First-principles data

LDA on r²SCAN+rVV10 geometries predicts that a substrate-free TiO2 film (tetragonal rutile, P42/mnm) with (110) orientation and 4 layers of cations ((2×1) surface cell of 38 Å², 2 HCl adsorbed per side) (remark: not checked against measurements; sensitive to the arrangement of H) has an absolute vacuum-level difference between the two surfaces of 0.02 eV. PBEsol on HSE06 geometries gives the In_Hf–V_O complex in monoclinic HfO2 (charge -2, spin 1/2, on the O site with 3 Hf at a mean 2.08 Å, about C1 symmetry, nucleus: O with 4 Hf at 2.13 to 2.26 Å, 2.2 Å from the atom with the most spin) a Fermi contact hyperfine coupling a_iso of ¹⁷O of -0.17 MHz, an A_dip(¹⁷O) (A∥ = A_iso + 2A_dip) of -5.57 MHz, a CQ(¹⁷O) of -0.31 MHz and a N↑ − N↓ in the atom's Voronoi cell of 0.071 electrons. optB88-vdW//r²SCAN+rVV10 predicts that the reaction O-[C3H9Si]* + HfCp2Me2 → O-Hf(C5H5)2Me* + [C3H9Si]Me (HfCp2Me2 = bis(cyclopentadienyl)dimethylhafnium) at a full inhibitor layer of (dimethylamino)trimethylsilane (bound by SiMe3(NMe2) + H* → SiC3H9* + C2H7N; 2.8 per nm²), less one molecule per cell, on a-SiO2 (4.1 OH/nm²) (1.45 nm² supercell) (remark: not checked against measurements; one patch of a glass that a learned potential made; the slab has a lower form) has an adsorbed-product state energy with respect to the isolated reactants of -0.41 eV. r²SCAN-D4//ωB97X-D3(BJ) gives gaseous AlMe(Me-amd) (name: (N,N'-dimethylacetamidinato)(methyl)aluminium) (remark: not checked against measurements) an ionisation energy (vertical) of 6.09 eV, an AIE of 5.06 eV, an EA_v of -0.04 eV, an EA_ad of 0.26 eV and a vertical detachment energy of the anion of 0.63 eV. rev-vdW-DF2//r²SCAN+rVV10 predicts that the etch step (*Ge)(*GeH)2GeH + HBr(g) → (*Ge)(*GeH)2GeBr + H2(g) (HBr replacing H) on (110)-oriented germanium in which every top surface atom carries one H atom (1.36 nm² surface cell) (remark: r2SCAN+rVV10 missed its lab check on barriers; includes a rearrangement after desorption) has an overall energy barrier (largest increase from any state to a subsequent one, including desorption) of 0.98 eV. DFT (LDA) gives m-phase Hf0.5Zr0.5O2 (P21/c) with a cerium content of 6.25% of all cations (epitaxially strained to the (111) plane of the polar phase at +1% biaxial strain, in its own lowest-energy orientation, single Hf15Zr15Ce2O64 SQS) (remark: not checked against measurements) a shortest cell edge in the pseudocubic setting of 4.916 Å, a bpc (apc ≤ bpc ≤ cpc) of 5.047 Å and a longest pseudocubic lattice constant of 5.279 Å. rev-vdW-DF2//r²SCAN+rVV10 gives the reaction O-H* + WF6 → O-WF5* + HF at a full inhibitor layer of aniline (bound by aniline + OH* → C6H6N* + H2O; 4.5 per nm²), less one molecule per cell, on a-Al2O3 (7.2 OH/nm²) (1.11 nm² supercell) (remark: not checked against measurements; one patch of a glass that a learned potential made; other bonds change too; the slab has a lower form) a reaction energy to the fully separated products, referenced to the separated reactants of 0.30 eV. DFT-HSE06 gives C on As's site in free-standing monolayer arsenene (buckled honeycomb) a charge state with the lowest formation energy at midgap EF of 0.00 e, a highest thermodynamically stable charge state of 1 e and a minimum stable defect charge q_min of -1 e.